| Compound | Space group | System | Theory | Remark | Result | lab value |
|---|---|---|---|---|---|---|
| monoclinic WGeSi | C2/m, No. 12 | (0 0 1) surface, 12.1 Å thick | GGA-PBEsol | - | workfunction 4.91 eV | - |
| ZnTe | - | (1 1 0) surface, 4.3 Å thick | GGA-PBEsol | - | electron affinity 3.03 eV | ZnTe (zincblende, F-43m): electron affinity 3.53 eV (300 K) |
| orthorhombic Sc3InN4 | Pmmm, No. 47 | C_N defect (site 3 of 5), substituted fraction x = 1/16 | SCAN | doubtful: the moment doesn't fit the electron count, so bands are partly filled on this k-mesh | total spin moment m_s of the cell 0.750 μ_B; maximum local spin moment 0.199 μ_B | - |
| monoclinic GaAl | Pm, No. 6 | Zn_Al defect (next to 8 Al and 4 Ga), substituted fraction x = 1/16 | MACE-MPA-0 (machine-learned potential) | doubtful: it relaxed to a cell whose proportions differ from the given one's by over 8% | ΔE_sub 0.06 eV | - |
| rhombohedral GeBiSbSe4 | R3m, No. 160 | freestanding sheet, 1L | rev-vdW-DF2 | doubtful | electron affinity 5.86 eV | - |
| ScAlN2 | P4/mmm | - | r²SCAN | - | atomic volume 10.0 Å3/atom | - |
| orthorhombic HfTiGe2Si2 | F222, No. 22 | (1 1 0) surface, 6.5 Å thick | GGA-PBEsol | - | workfunction 4.65 eV | - |
| GeSiO4 | Cmmm | neutral O interstitial, 24-atom cell | GGA-PBE | - | calculated width of the largest electronic gap close to E_F 2.671 eV; calculated ε(lowest unoccupied) − ε(highest occupied) 2.671 eV | - |
| PdNiGeSi | - | (100) film, about 8 Å thick (on the ordered crystal's own axes), with Pt for the outermost Ge | r²SCAN | - | workfunction 4.88 eV | - |
| fluorite CdF2 | - | (1 1 1) surface, 19.0 Å thick | PET-MAD-S 1.6 (machine-learned potential) | - | surface energy 0.51 J/m² | - |
| orthorhombic PtPd2Ni3Si3 | Amm2, No. 38 | V_Pd^0 defect, supercell size: 36 atoms | GGA-PBEsol | - | D(E) averaged from about 0.4 eV below to about 0.4 eV above E_F 0.264 states/eV per atom | - |
| trigonal WMoSSe3 | P3m1, No. 156 | Sb_Mo defect, substituted fraction x = 1/4 | vdW-DF-C09 | - | total spin moment m_s of the cell 0.991 μ_B; maximum local spin moment 0.222 μ_B | - |
| Mg3ZnIn2 | Amm2 | - | r²SCAN | - | atomic volume 21.7 Å3/atom | - |
| rhombohedral Pb3Sn2S4Se | R3m, No. 160 | (11-20) surface, 4.2 Å thick | WC | - | E_vac − E_VBM 4.59 eV | - |
| tetragonal GaAl4P5 | I-4, No. 82 | - | SevenNet-0 (machine-learned potential) | without LO-TO splitting | highest phonon wavenumber at q = 0 (without LO–TO splitting) 393 1/cm | - |
| rhombohedral Al2B3N5 | R3m, No. 160 | Si_Al defect (site 2 of 2), substituted fraction x = 1/8 | r²SCAN | - | lattice constant a 2.770 Å; c lattice constant 34.27 Å; mean dopant-site bond length (CN = 4) 1.716 Å; relative change in volume per atom -1.232 % | - |
| W3MoTe7Se | Pm | - | PBE+D3(BJ) | - | lattice constant a 6.211 Å; cell parameter along the b axis 3.452 Å; c lattice constant 13.36 Å; mass per unit volume 9.400 g/cm3; mean distance to the closest neighbouring atom 2.710 Å; angle β between the conventional lattice vectors a and c 92.24 degrees | - |
| SnGeS4 | I41/a | sheet, 2 layers | PBE+D3(BJ) | - | E_vac − E_VBM 5.81 eV | - |
| trigonal ScGeBi3Te7 | P3m1, No. 156 | V_Te^0 defect (site 7 of 7), relative to the pure elements, supercell of 36 atoms | r²SCAN+rVV10 | doubtful | formation enthalpy 3.66 eV | - |
| trigonal In2GaP2As | P3m1, No. 156 | Se_As defect, substituted fraction x = 1/4 | MACE-MPA-0 (machine-learned potential) | - | ΔE_sub -0.13 eV | - |
| ZrSSe | - | V_Zr^0 defect (next to 2 S and 4 Se) in a sheet, relative to the pure elements, supercell of 36 atoms | r²SCAN | - | formation enthalpy 7.14 eV | - |
| trigonal Pb2SnSeTe2 | P-3m1, No. 164 | (10-10) surface, 3.9 Å thick | GGA-PBE | - | surface energy 0.43 J/m² | - |
| cubic FeCuIr4Se8 | F-43m, No. 216 | - | r²SCAN | not the ground state | D(E) averaged from about 0.4 eV below to about 0.4 eV above E_F 0.390 states/eV per atom; spin polarization P close to the Fermi level -28.11 %; maximum local spin moment 3.436 μ_B | - |
| karrooite (MgTi2O5) | Cmcm | (001) surface, 15.2 Å film | DFT-LDA | - | E_vac − E_VBM 6.48 eV | - |